First-principles data

With r2SCAN, we obtain for LaPd4Ag [F-43m] an interband ε2 (0.5 eV) of 73, an interband ε2 (0.75 eV) of 39, an interband ε2 (1 eV) of 28, an interband ε2 (1.25 eV) of 18, an interband ε2 (1.5 eV) of 21 and an interband ε2 (2 eV) of 17.
Calculations on IrLaB [#64] with r2SCAN yield an interband ε2 (0.5 eV) of 75, an interband ε2 (0.75 eV) of 36, an interband ε2 (1 eV) of 21, an interband ε2 (1.25 eV) of 16, an interband ε2 (1.5 eV) of 15 and an interband ε2 (2 eV) of 14.